Simulation summary

the aqueous cleavage of the Si-N bond of Si(NH2)3-NHSiH3 (a cluster model of silicon nitride) by HF with HCl, 3 further explicit waters, etchant at 1 mol/L, its parts already together, associative path / ωB97M-V/C-PCM//B3LYP-D4 (remark: this method missed its lab check; probably overstates the barrier, as another protonated group would leave first; ωB97M-V's Si-N barriers are far below those from measured etch rates) / Gibbs energy barrier at 25 °C (largest rise from the reactants or any minimum reached first): 56.5 kJ/mol / log10 of the Eyring rate per bond in s⁻¹ (25 °C, 1 mol/L of preassociated etchant): 2.9
SiH3(NiPr2) adsorbed on hydroxylated bixbyite Y2O3(111), with 3.1 bridging OH per nm², coverage 0.52 per nm², intact / r2SCAN+rVV10 / shortest bond from adsorbate H to surface Y: 2.30 Å / shortest bond from adsorbate Si to surface O: 1.71 Å / largest change in Si-H bond length on adsorption: 0.088 Å / largest change in Si-N bond length on adsorption: 0.034 Å
gas-phase reaction In(mmp) → In + mmp, mmp: 1-methoxy-2-methyl-2-propoxo / r2SCAN-D4//PBE0-D3(BJ) (remark: not checked against measurements; spin-orbit coupling is treated only roughly) / bond dissociation enthalpy at 298 K: 346.8 kJ/mol
amorphous Al2O3 surface at a coverage of 7.2 F atoms per nm², surface Al atom (bonded to 2 F and O, and to F of the adsorbate; 0.1 Å above the adsorbate-free surface's top heavy atom) beside reacted SiF4 (split into F3Si (on Al, F and O) and F (on Al)), coverage 0.90 per nm² / r2SCAN ΔSCF on r2SCAN+rVV10 geometries (remark: its lab check passed, but had no case like this; one small patch, and a learned potential made the glass; the surface is metastable, as it has a lower form; its calibration, in a metal, may not carry over; other products may be lower) / core-level Al 2p3/2 binding energy (from the vacuum level of the adsorbate-free surface, calibrated to one measured line): 81.07 eV
CO2 adsorbed on amorphous Si3N4 with 4.3 NH2 and 4.3 NH per nm², coverage 0.86 per nm², intact / r2SCAN+rVV10 (remark: one small patch, and a learned potential made the glass; the surface is metastable, as it has a lower form; at best metastable, as a reacted form is lower in r2SCAN+rVV10) / deformation energy of the surface: 0.03 eV / deformation energy of the adsorbate: 0.02 eV / interaction energy of the deformed adsorbate and surface: -0.51 eV / nonlocal dispersion term of the adsorption energy: -0.19 eV / zero-point energy change on adsorption: 0.02 eV / highest harmonic wavenumber of the adsorbate: 2391 cm-1
beta-Ga2O3 (C2/m), Tc on Ga's site, on the Ga site with 6 O neighbours at a mean 2.00 Å, net spin 3 μB at charge +1 and 2 μB at charge 0 / hybrid DFT (HSE06) (remark: the host also self-traps holes; such energies were too low in their lab check) / vertical emission energy if radiative (hole capture at charge 0): 2.70 eV
orthorhombic ZrAl (Cmcm), Al_Zr / RPBE + dilute-defect thermodynamics (remark: not checked against measurements) / effective formation energy at low temperature (stoichiometric crystal): 1.18 eV
clean (10-10) surface of GaN, surface Ga atom (bonded to 3 N, and to N of the adsorbate; level with the adsorbate-free surface's top heavy atom; Ga-N 1.87 to 1.98 Å, Ga-adsorbate N 2.04 Å; one of 2 alike) beside the adsorbed product of the step Hf(NMe2)4 → Hf(NMe2)3* + NMe2*, coverage 1.01 per nm² / PBEsol ΔSCF on r2SCAN+rVV10 geometries (remark: its lab check passed, but had no case like this; the product may have lower forms) / core-level Ga 2p3/2 binding-energy shift (relative to the substrate's own line): 0.06 eV
the aqueous oxidation of the Ge-Ge bond of Ge(GeH3)2(OH)-GeH3 (a cluster model of germanium) by HO2⁻, 3 further explicit waters, etchant at 1 mol/L, one-step oxidation / ωB97M-V/SMD//B3LYP-D4 (remark: this method missed its lab check) / Gibbs energy of the reactant complex relative to the separated reactants (25 °C): 8.2 kJ/mol / Gibbs energy of the transition state relative to the separated reactants (2 Ge-O bonds form, Ge-Ge breaks, O-O breaks and H transfer, 25 °C): 80.2 kJ/mol / Gibbs energy of the product complex relative to the separated reactants (25 °C): -347.4 kJ/mol
gas-phase ion-pair dissociation e⁻ + RuO2F2 → RuO2F⁺ + F⁻ + e⁻ / PBE0-D3(BJ)//ωB97X-D3(BJ) (remark: not checked against measurements; the double hybrid and the other functionals disagree; a ground state's spin is unsure) / thermochemical threshold energy at 0 K: 10.64 eV
gas-phase reaction [B(nPr)3]2 → 2 B(nPr)3 / r2SCAN-D4//PBE0-D3(BJ) (remark: not checked against measurements; the dimer is a loose pair) / dissociation enthalpy at 298 K: 34.6 kJ/mol
SiH3Br adsorbed on Si-terminated Mo5Si3(110) / rev-vdW-DF2 (remark: this method missed its lab check on binding energies) / harmonic free energy of adsorption at 10 Pa (200 °C): -0.13 eV / harmonic free energy of adsorption at 10 Pa (300 °C): 0.13 eV / harmonic free energy of adsorption at 10 Pa (400 °C): 0.38 eV
P-site-doped InP (F-43m) with 6.1×10²⁰ S atoms per cm³ (3.12% of that sublattice), periodic array of neutral dopants, at the undoped r2SCAN+rVV10 lattice, no spin-orbit coupling / TASK on r2SCAN geometries (remark: not checked against measurements) / shift of the valence band edge on doping (aligned at the host's cores): -0.067 eV / spectral weight kept by the valence band edge: 98 % / share of the valence band edge on S: 1.1 % / shift of the conduction band edge on doping (aligned at the host's cores): -0.138 eV / spectral weight kept by the conduction band edge: 92 % / share of the conduction band edge on S: 2.8 %
isolated slab with 8 metal-atom layers built from bulk P42/nmc ZrO2 in the (100) orientation, indexed on a 3.6 × 3.6 × 5.2 Å cell, with 1 × (3 O replaced by 2 N) on each face per 37 Å² cell / r2SCAN+rVV10 (remark: the same calculation in HSE06 missed its lab check; it may have no barrier to the lower form; only metastable; the k-mesh can miss a band edge) / ionisation energy (from the bulk band edge, mean of both faces): 6.42 eV
antipolar orthorhombic Pbca HfO2 with a titanium cation fraction of 6.25%, clamped to the polar phase's (001) plane at +3% biaxial strain, in its own lowest orientation, one quasi-random Hf30Ti2O64 cell / r2SCAN+rVV10 / effective coordination number of Ti: 5.9 / mean bond length of Ti: 2.049 Å / effective coordination number of Hf: 6.8 / mean bond length of Hf: 2.153 Å / effective coordination number of O: 3.4 / mean bond length of O: 2.142 Å
half-cell reaction [TeO(OH)5]⁻ + 2 H⁺ + 2 e⁻ ⇌ [TeO2(OH)(H2O)]⁻ + 2 H2O (aqueous) / ωB97M-V/SMD//B3LYP-D4 with 12 explicit outer waters (remark: the method's mean absolute error on like measurements is 0.19 V) / standard reduction potential vs SHE: 0.93 V